DFT (r2SCAN) gives YTaMo2W2 in Imm2 (remark: doubtful: it includes the strain energy of another functional's geometry) an excess enthalpy over a mechanical mixture of F-43m YTaW4 and F-43m YTaMo4 of 4.557 meV atom⁻¹.